Simulation summary

compound & symmetry & theory & remark & calculated energy gap [eV] \\
\hline
Tl2AgCrBr6 & P21/c & r2SCAN+U+rVV10 & - & 1.34 \\
KNpBr6 & C2/m & HSE06 & - & 1.81 \\
Tl8NpS6 & R-3 & HSE06 & - & 1.75 \\
AlHI & P-1 & HSE06 & - & 2.92 \\
Tl3La2US6 & C2/m & HSE06 & - & 1.47 \\
Na6NiCl8 & Fm-3m & r2SCAN+U & - & 3.59 \\
CaLa2CoSn & P4/mmm & r²SCAN & - & 0.00 \\
TbWB4 & Pbam & HSE06 & 4f levels left out & 0.37 \\
Np2O5Cl4 & P-1 & r2SCAN+rVV10 & - & 1.05 \\
KBaCuH4 & P21/m & HSE06 & - & 3.09 \\
Cu2(CH4N2S)(CN)2 & P21 & HSE06 & - & 3.19 \\
Nb3SI4Br3 & P3m1 & r2SCAN+rVV10 & - & 0.90 \\
Cs3Ca2Br3Cl4 & Immm & HSE06 & - & 5.91 \\
Cs5AuP2 & P63/mmc & r2SCAN+rVV10 & - & 0.33 \\
Pu3Ir4P4 & Immm & HSE06 & - & 0.00 \\
Mn2OCl2 & Fddd & HSE06 & - & 3.63 \\
HfNi15 & P4/mmm & r²SCAN & - & 0.00 \\
ordered Sr0.5Ca3.5Mn3FeO12 & Amm2 & HSE06 & - & 0.00 \\
La4NiZn3 & P4/mmm & r²SCAN & - & 0.00 \\
ZrTi2Se6 & C2/m & HSE06 & - & 0.24 \\
GaAl2B28 & P1 & HSE06 & - & 0.12 \\
Ra3Y2Cu2PtO10 & C2/m & HSE06 & - & 3.33 \\
Sc5IrPt2In2 & P4/mbm & r²SCAN & - & 0.00 \\
Sr2N2I & C2/c & HSE06 & - & 0.90 \\